First-principles data

Hf2Ti2PdCu [Cmmm], 1/1 superlattice | MACE-MPA-0 (machine-learned potential) | shear modulus (VRH average) 43.21 GPa | aggregate Young's modulus Y (VRH) 115.8 GPa | ω_max(Γ) of the simulation cell 231.7 cm-1 | Poisson's ratio (Hill) 0.340 | polycrystalline longitudinal sound velocity 4.256 km/s | S-wave velocity of the polycrystalline material 2.095 km/s
Cr4CoRh [Pmma], 2 + 2 superlattice | PET-OMat-S (machine-learned potential) | shear modulus (VRH average) 95.76 GPa | aggregate Young's modulus Y (VRH) 252.1 GPa | Poisson's ratio (Hill) 0.316 | polycrystalline longitudinal sound velocity 6.460 km/s | S-wave velocity of the polycrystalline material 3.350 km/s | Debye characteristic temperature from elastic data 487.7 K
Ni2Pd2Au [Pmmm], 1/1 superlattice | MACE-MPA-0 (machine-learned potential) | shear modulus (VRH average) 52.86 GPa | aggregate Young's modulus Y (VRH) 142.4 GPa | Poisson's ratio (Hill) 0.347 | polycrystalline longitudinal sound velocity 4.282 km/s | S-wave velocity of the polycrystalline material 2.075 km/s | Debye characteristic temperature from elastic data 286.3 K
YAgTe2 [P-3m1] | GGA-PBEsol | shear modulus (VRH average) 22.80 GPa | aggregate Young's modulus Y (VRH) 60.47 GPa | C11 86.32 GPa | C12 41.12 GPa | C13 42.48 GPa | C33 97.80 GPa
wurtzite germanium carbide [P63mc] | r²SCAN | shear modulus (VRH average) 162.3 GPa | aggregate Young's modulus Y (VRH) 378.4 GPa | C11 428.1 GPa | C12 91.16 GPa | C13 44.29 GPa | C33 483.2 GPa
TiNbAl2 [P4/mmm], 2/2 superlattice | PET-OMat-S (machine-learned potential) | shear modulus (VRH average) 52.06 GPa | aggregate Young's modulus Y (VRH) 137.3 GPa | C11 242.8 GPa | C12 47.82 GPa | C13 99.69 GPa | C33 158.0 GPa
NbIrSi [F-43m] | DFT-LDA | shear modulus (VRH average) 90.57 GPa | aggregate Young's modulus Y (VRH) 239.7 GPa | C11 317.5 GPa | C12 181.0 GPa | C44 109.5 GPa | ω_max(Γ) of the simulation cell 291.4 cm-1
Hf2CTe [R3m] | MACE-MPA-0 (machine-learned potential) | shear modulus (VRH average) 84.51 GPa | aggregate Young's modulus Y (VRH) 214.5 GPa | C11 261.2 GPa | C12 100.3 GPa | C13 100.4 GPa | C33 270.5 GPa
MnAsTe2 [R-3m], 1 + 1 superlattice | PET-OMat-S (machine-learned potential) | shear modulus (VRH average) 12.11 GPa | aggregate Young's modulus Y (VRH) 33.66 GPa | Poisson's ratio (Hill) 0.390 | polycrystalline longitudinal sound velocity 3.260 km/s | S-wave velocity of the polycrystalline material 1.384 km/s | Debye characteristic temperature from elastic data 158.7 K
Hg5ZnSe2Te4 [P3m1] | SevenNet-0 (machine-learned potential) | shear modulus (VRH average) 8.73 GPa | aggregate Young's modulus Y (VRH) 24.25 GPa | C11 47.46 GPa | C12 28.81 GPa | C13 28.61 GPa | C33 60.32 GPa
LaCoInGaBi [Pmmm], 1/1 superlattice | PET-OMat-S (machine-learned potential) | shear modulus (VRH average) 26.37 GPa | aggregate Young's modulus Y (VRH) 69.13 GPa | ω_max(Γ) of the simulation cell 301.7 cm-1 | Poisson's ratio (Hill) 0.311 | polycrystalline longitudinal sound velocity 3.472 km/s | S-wave velocity of the polycrystalline material 1.820 km/s
Pt2Mg3Ag3 [R-3m], 1/1 superlattice | PET-OMat-S (machine-learned potential) | shear modulus (VRH average) 37.78 GPa | aggregate Young's modulus Y (VRH) 100.0 GPa | Poisson's ratio (Hill) 0.324 | polycrystalline longitudinal sound velocity 3.903 km/s | S-wave velocity of the polycrystalline material 1.992 km/s | Debye characteristic temperature from elastic data 257.6 K
Cs2AuCuSe2 [C2/m] | GGA-PBEsol | shear modulus (VRH average) 6.02 GPa | aggregate Young's modulus Y (VRH) 16.01 GPa | Poisson's ratio (Hill) 0.329 | polycrystalline longitudinal sound velocity 2.146 km/s | S-wave velocity of the polycrystalline material 1.082 km/s | Debye characteristic temperature from elastic data 108.6 K
ordered Hf0.5Ti0.5Nb2 [Amm2], 1/1 superlattice | PET-OMat-S (machine-learned potential) | shear modulus (VRH average) 19.56 GPa | aggregate Young's modulus Y (VRH) 55.87 GPa | ω_max(Γ) of the simulation cell 210.6 cm-1 | Poisson's ratio (Hill) 0.428 | polycrystalline longitudinal sound velocity 4.212 km/s | S-wave velocity of the polycrystalline material 1.490 km/s
CoPdSi2 [Pmn21], 2/2 superlattice | MACE-MPA-0 (machine-learned potential) | shear modulus (VRH average) 66.94 GPa | aggregate Young's modulus Y (VRH) 176.6 GPa | Poisson's ratio (Hill) 0.319 | polycrystalline longitudinal sound velocity 6.003 km/s | S-wave velocity of the polycrystalline material 3.095 km/s | Debye characteristic temperature from elastic data 437.0 K
ordered Hf0.5Zr0.5NiAuAl [P3m1], 1/1 superlattice | PET-OMat-S (machine-learned potential) | shear modulus (VRH average) 56.27 GPa | aggregate Young's modulus Y (VRH) 148.9 GPa | ω_max(Γ) of the simulation cell 305.4 cm-1 | Poisson's ratio (Hill) 0.323 | polycrystalline longitudinal sound velocity 4.542 km/s | S-wave velocity of the polycrystalline material 2.324 km/s
Pd5Pt5Ru2 [Pmmm], 1/1 superlattice | SevenNet-0 (machine-learned potential) | shear modulus (VRH average) 45.67 GPa | aggregate Young's modulus Y (VRH) 126.8 GPa | Poisson's ratio (Hill) 0.389 | polycrystalline longitudinal sound velocity 4.036 km/s | S-wave velocity of the polycrystalline material 1.722 km/s | Debye characteristic temperature from elastic data 233.1 K
HfScGa4 [Pmmm], 1/1 superlattice | SevenNet-0 (machine-learned potential) | shear modulus (VRH average) 15.07 GPa | aggregate Young's modulus Y (VRH) 43.10 GPa | Poisson's ratio (Hill) 0.430 | polycrystalline longitudinal sound velocity 3.958 km/s | S-wave velocity of the polycrystalline material 1.386 km/s | Debye characteristic temperature from elastic data 179.9 K
CrW3 [Immm] | SevenNet-0 (machine-learned potential) | shear modulus (VRH average) 42.63 GPa | aggregate Young's modulus Y (VRH) 122.0 GPa | ω_max(Γ) of the simulation cell 220.6 cm-1 | Poisson's ratio (Hill) 0.431 | polycrystalline longitudinal sound velocity 4.609 km/s | S-wave velocity of the polycrystalline material 1.609 km/s
Sr2Mg4CuAu [C2/m], 2 + 2 superlattice | PET-MAD-S 1.6 (machine-learned potential) | shear modulus (VRH average) 18.95 GPa | aggregate Young's modulus Y (VRH) 48.21 GPa | Poisson's ratio (Hill) 0.272 | polycrystalline longitudinal sound velocity 3.752 km/s | S-wave velocity of the polycrystalline material 2.100 km/s | Debye characteristic temperature from elastic data 235.7 K
HfFeZn2Ag2 [P-4m2], 2 + 2 superlattice | SevenNet-0 (machine-learned potential) | shear modulus (VRH average) 26.86 GPa | aggregate Young's modulus Y (VRH) 75.21 GPa | Poisson's ratio (Hill) 0.400 | polycrystalline longitudinal sound velocity 4.123 km/s | S-wave velocity of the polycrystalline material 1.682 km/s | Debye characteristic temperature from elastic data 220.8 K
HP3-silicon disulfide | PET-OMat-S (machine-learned potential) | shear modulus (VRH average) 17.45 GPa | aggregate Young's modulus Y (VRH) 42.05 GPa | C11 49.05 GPa | C12 -3.84 GPa | C13 22.82 GPa | C33 42.91 GPa
ordered Sr0.5Ca0.5GeO3 [Pmma], 2/2 superlattice | MACE-MPA-0 (machine-learned potential) | shear modulus (VRH average) 116.5 GPa | aggregate Young's modulus Y (VRH) 281.3 GPa | Poisson's ratio (Hill) 0.208 | polycrystalline longitudinal sound velocity 7.583 km/s | S-wave velocity of the polycrystalline material 4.606 km/s | Debye characteristic temperature from elastic data 678.0 K
ordered CaZn0.5Cd0.5P [P2/m], 2/2 superlattice | GGA-PBEsol | shear modulus (VRH average) 29.66 GPa | aggregate Young's modulus Y (VRH) 76.31 GPa | 50th-percentile optical transition energy 3.215 eV | Poisson's ratio (Hill) 0.286 | polycrystalline longitudinal sound velocity 4.969 km/s | S-wave velocity of the polycrystalline material 2.718 km/s
LiTlBr2Cl2 [Cm], 1/1 superlattice | r2SCAN+D3(BJ) | shear modulus (VRH average) 9.54 GPa | aggregate Young's modulus Y (VRH) 24.38 GPa | ω_max(Γ) of the simulation cell 285.1 cm-1 | Poisson's ratio (Hill) 0.278
ordered Ba0.5Ca0.5Mg0.75Cd0.25 [Fmmm], 1/1 superlattice | PET-OMat-S (machine-learned potential) | shear modulus (VRH average) 12.24 GPa | aggregate Young's modulus Y (VRH) 30.45 GPa | ω_max(Γ) of the simulation cell 183.5 cm-1 | Poisson's ratio (Hill) 0.243 | polycrystalline longitudinal sound velocity 3.377 km/s | S-wave velocity of the polycrystalline material 1.966 km/s
Zr2NbVC2N2 [Pmm2], 1/1 superlattice | SevenNet-0 (machine-learned potential) | shear modulus (VRH average) 104.3 GPa | aggregate Young's modulus Y (VRH) 276.0 GPa | ω_max(Γ) of the simulation cell 680.7 cm-1 | Poisson's ratio (Hill) 0.324 | polycrystalline longitudinal sound velocity 7.630 km/s | S-wave velocity of the polycrystalline material 3.895 km/s
AlGaS2Te [Pmm2], 2/2 superlattice | GGA-PBEsol | shear modulus (VRH average) 20.10 GPa | aggregate Young's modulus Y (VRH) 48.62 GPa | 50th-percentile optical transition energy 5.176 eV | Poisson's ratio (Hill) 0.210 | polycrystalline longitudinal sound velocity 3.778 km/s | S-wave velocity of the polycrystalline material 2.290 km/s
Ru2BiSb [Pmc21], 1 + 1 superlattice | SevenNet-0 (machine-learned potential) | shear modulus (VRH average) 28.81 GPa | aggregate Young's modulus Y (VRH) 80.05 GPa | ω_max(Γ) of the simulation cell 161.8 cm-1 | Poisson's ratio (Hill) 0.389 | polycrystalline longitudinal sound velocity 3.772 km/s | S-wave velocity of the polycrystalline material 1.606 km/s
Fe3CoPd2 [P2/m] | EAM (force field) | shear modulus (VRH average) 50.59 GPa | aggregate Young's modulus Y (VRH) 137.6 GPa | Poisson's ratio (Hill) 0.359 | polycrystalline longitudinal sound velocity 4.927 km/s | S-wave velocity of the polycrystalline material 2.307 km/s | Debye characteristic temperature from elastic data 330.6 K
LuScNi2Al4 [Amm2], 1/1 superlattice | SevenNet-l3i5 (machine-learned potential) | shear modulus (VRH average) 37.36 GPa | aggregate Young's modulus Y (VRH) 99.49 GPa | ω_max(Γ) of the simulation cell 357.7 cm-1 | Poisson's ratio (Hill) 0.332 | polycrystalline longitudinal sound velocity 5.143 km/s | S-wave velocity of the polycrystalline material 2.582 km/s
Y2Co3RuSi4 [P-4m2] | PET-OMat-S (machine-learned potential) | shear modulus (VRH average) 85.47 GPa | aggregate Young's modulus Y (VRH) 213.8 GPa | C11 244.4 GPa | C12 89.25 GPa | C13 97.79 GPa | C33 229.7 GPa